First-principles data

Compound & Symmetry & System & Theory & Remark & Result \\
\hline
gaseous SiMeCl3 & - & name: trichloro(methyl)silane & ωB97X-D3(BJ) & - & Hirshfeld charge on the Si atom 0.36 e; Hirshfeld charge on the methyl ligand -0.04 e; Hirshfeld charge on each Cl atom -0.11 e \\
gaseous GeHMe2Cl & - & name: chlorodimethylgermane & CCSD(T)//ωB97X-D3(BJ) & not checked against measurements; the ion is at best metastable & anion vertical detachment energy 2.05 eV \\
diamond cubic Si & Fd-3m & Sn on Si's site next to interstitial N, charge 0, Cs symmetry, local vibrational mode: the 2nd highest of 3 & HSE06 at r2SCAN's lattice & - & harmonic wavenumber (64-site cell, one k-point) 794 cm-1 \\
amorphous multicomponent oxide with In, Ga and Zn cations in a mole ratio of 4:2:3 & - & In atom (bonded to 6 O; 2.46 Å from the defect) at an O vacancy holding one H (charge -1; as H on metal; the missing O was bonded to 2 In and 2 Zn; nearest metals Zn at 1.8 Å, Zn at 1.9 Å, In at 2.1 Å, In at 2.5 Å and Zn at 3.6 Å) & HSE06 on r2SCAN geometries & such values missed their lab check, which had only other elements; a learned potential made the glass; it may ionize in a larger cell; metals trap two of the electrons, and in HSE06 such forms are almost never as stable as charge +1 & quadrupole coupling C_Q of ¹¹⁵In -300 MHz \\
low-density amorphous InGaZnO4 (5.24 g/cm³) & - & Zn atom (bonded to 4 O at 1.90 to 2.14 Å), defect-free, quenched sample 7 & HSE06 on r2SCAN geometries & such values missed their lab check; a learned potential made the glass & quadrupole coupling C_Q of ⁶⁷Zn -23.5 MHz \\
decomposition step of surface-bound cyclic CCHCHCHCH to cyclic CCCHCHCH plus adsorbed H on Ru(10-11) & - & - & r2SCAN+rVV10//rev-vdW-DF2 & not checked against measurements & reaction energy (each species adsorbed separately) -0.15 eV \\
BAs & F-43m, No. 216 & in tension along [110], other stresses relaxed & r2SCAN & - & distance between the B-As neighbours that the load stretches most (at 12.5% tensile strain) 2.213 Å; distance between the B-As neighbours that the load stretches most (at 15% tensile strain) 2.243 Å; distance between the B-As neighbours that the load stretches most (at 17.5% tensile strain) 2.273 Å; distance between the B-As neighbours that the load stretches most (at 20% tensile strain) 2.304 Å; distance between the B-As neighbours that the load stretches most (at 22.5% tensile strain) 2.335 Å; distance between the B-As neighbours that the load stretches most (at 25% tensile strain) 2.365 Å \\
tetragonal (P42/nmc) Hf0.5Zr0.5O2 with Y on 6.25% of the cation sites and compensating vacancies on 1.56% of the O sites & - & clamped to the polar phase's (001) plane at -2% biaxial strain, in its own lowest orientation, one quasi-random Hf15Zr15Y2O63 cell & r2SCAN+rVV10 & not checked against measurements & shortest edge of the pseudocubic cell 4.954 Å; middle edge of the pseudocubic cell 5.130 Å; longest edge of the pseudocubic cell 5.157 Å \\
MoSi2 & I4/mmm, No. 139 & Nb on the Si site (Nb_Si) & PBEsol & not checked against measurements & formation energy relative to that of Nb's most stable site (extreme Mo-rich limit, where a native defect costs no energy) 0.00 eV; formation energy relative to that of Nb's most stable site (extreme Si-rich limit, where a native defect costs no energy) 7.43 eV; formation energy relative to that of Nb's most stable site (chemical potentials midway between their two extremes) 3.11 eV \\
aqueous equilibrium [Hf(OH)2(H2O)6]²⁺ + NO3⁻ + H⁺ ⇌ [Hf(NO3)(OH)(H2O)5]²⁺ + 2 H2O & - & ligand, in any protonation state: nitrate & DLPNO-CCSD(T)/CBS//B3LYP-D4 plus ωB97M-V/SMD solvation with no outer waters and a literature proton hydration energy & not checked against measurements, and ωB97M-V/SMD's mean absolute error on binding constants is 8.1 log units & log10 of the equilibrium constant at 25 °C 5.0 \\
amorphous TiO2 with 4.1 OH per nm² & - & tricarbonyl(trimethylenemethane)ruthenium adsorbed on a full inhibitor layer of trimethoxy(propyl)silane (bound by Si(nPr)(OMe)3 + H* → SiC5H13O2* + CH4O; 2.0 per nm²), less one molecule per cell,, 1.46 nm² cell & optB88-vdW//r2SCAN+rVV10 & not checked against measurements; one patch of a glass that a learned potential made & molecular adsorption energy (negative if bound) -1.03 eV \\
chlorinated monoclinic HfO2(-111) (2.3 terminal + 6.9 bridging Cl nm⁻²) & - & etch step *HfCl3 + *O + HF(g) + H2O(g) → *HfCl3-F + *O-H + H2O(g) (HF splitting its H-F bond over HfCl3 and O, with H2O as the proton's relay), 1.31 nm² cell & ωB97M-V//r2SCAN+rVV10 & not checked against measurements; a barrierless path may exist; a better way to the gas may need less; a higher saddle may lie on the way; a lower path may exist; includes the strain of a crowded layer; the products lie above the transition state; the saddle covers only a later part of the step & overall barrier (largest rise from any state to a later one, desorption included) 1.30 eV \\
polar orthorhombic (Pca21) ZrO2 with La on 6.25% of the cation sites and Mo on 3.12% of the cation sites & - & stress-free, one quasi-random Zr29La2MoO64 cell, single domain, axis 1 the long one and 3 along the polarization as counted from fluorite & r2SCAN+rVV10 & not checked against measurements & piezoelectric constant e33 -2.25 C/m²; piezoelectric constant e31 -2.77 C/m²; piezoelectric constant e32 -2.30 C/m²; piezoelectric constant e15 -0.33 C/m²; piezoelectric constant e24 0.70 C/m² \\
alpha-Al2O3 & - & K on the Al site (K_Al), charge -2, K relaxed off the site, no free-carrier scattering, 1e20 defects/cm³, averaged over directions & r2SCAN + T-matrix and Boltzmann transport & this method missed its lab check on dopants that give free carriers; the defect's scattering is probably a little low & reduction of the lattice thermal conductivity at 300 K 25 %; added thermal resistivity at 300 K 8.6 m K/kW \\
gaseous SnCl4(PH3) & - & - & PBE0-D3(BJ) & - & dipole moment 4.82 D; HOMO energy -8.56 eV; calculated HOMO-LUMO gap 5.55 eV; zero-point energy 82.0 kJ/mol; standard entropy at 298 K 446 J/(mol K); harmonic wavenumber of the strongest infrared band 383 cm-1 \\
polar orthorhombic (Pca21) Hf0.5Zr0.5O2 with La on 6.25% of the cation sites and Ta on 6.25% of the cation sites & - & stress-free, one quasi-random Hf14Zr14La2Ta2O64 cell, uniform polarization reversal with oxygen crossing the cation planes, through Pbcm & PBEsol & not checked against measurements & switching barrier 136.2 meV per formula unit; energy of the reversed state relative to the start, with the dopants left in place 0.5 meV per formula unit; spontaneous polarization (half the charge switched along c) 67.7 μC/cm² \\
shorted FeCAP made of (001)-oriented Pca21 Hf0.5Zr0.5O2 and Hf(0001) electrodes & - & 8 cation planes thick, ordered alloy, hcp Hf strained to fit the film, abrupt single-domain model, polarization counted from cubic fluorite & r2SCAN+rVV10 & not checked against measurements; the electrode is strained by up to 5.1% & out-of-plane polarization in the film's middle as a share of the bulk's 109 % \\
wurtzite CoO(0001) with 5.7 bridging OH per nm² (a model of cobalt's native oxide) & - & reaction [C2H3O2]* + MoO2Cl2 → Cl* + [C2H3O2]MoO2Cl* at a full inhibitor layer of acetic acid (bound by AcOH + OH* → C2H3O2* + H2O; 5.7 per nm²), 1.40 nm² cell, gas at 10 Pa & transition-state theory on rev-vdW-DF2//r2SCAN+rVV10 & not checked against measurements; from a constrained structure, not a true saddle; in the adsorbed product the ligand only bridges to the surface; this method nearly closes the oxide's gap; with estimated vibrations & log10 of the reverse rate constant in s⁻¹ (400 °C) 10.4 \\
the gas-phase dissociation InOCl → InCl + O & - & - & B2GP-PLYP-D3(BJ)//ωB97X-D3(BJ) & not checked against measurements & bond dissociation energy at 0 K 2.18 eV \\
bare InP(110) & - & N atom (in C6H18HfN3; bonded to 2 C and Hf; one of 2 alike) of the adsorbed product of the step Hf(NMe2)4 → Hf(NMe2)3* + NMe2*, coverage 0.68 per nm² & PBEsol ΔSCF on r2SCAN+rVV10 geometries & not checked against measurements; the product may have lower forms & core-level N 1s binding-energy shift (relative to N bonded to 2 C and Hf in gaseous Hf(NMe2)4) 0.24 eV \\
Cr adatom on free-standing O-doped 1H-WS2 monolayer (one upper-face S replaced by O) & - & - & r2SCAN+rVV10 & not checked against measurements; the path crosses beside the opening; assumes that the spin changes freely & barrier to pass through the sheet from where it lands (from above) 3.60 eV; barrier to pass through the sheet from where it lands (from below) 3.52 eV \\
H⁻ + WCl dissociation channel of isolated WHCl⁻ & - & - & ωB97M-V//ωB97X-D3(BJ) & not checked against measurements & dissociation energy at 0 K 3.63 eV \\
Pb-doped monoclinic HfO2 (P21/c) with Pb on 3.12% of cation sites and charge-compensating vacancies on 1.56% of O sites & - & stress-free, one quasi-random Hf31PbO63 cell & PBEsol & - & mean static permittivity (at fixed strain) 18.9; lowest principal static permittivity (at fixed strain) 15.7; middle principal static permittivity (at fixed strain) 19.8; highest principal static permittivity (at fixed strain) 21.1 \\
atomic Si on the stepped Ir(211) surface & - & 1.4 Si atoms/nm², most stable site & r2SCAN+rVV10 on rescaled rev-vdW-DF2 geometries & the same calculation in rev-vdW-DF2 missed its lab check on pure metals & adsorption energy (Si taken from solid Si, negative if exothermic) -2.39 eV \\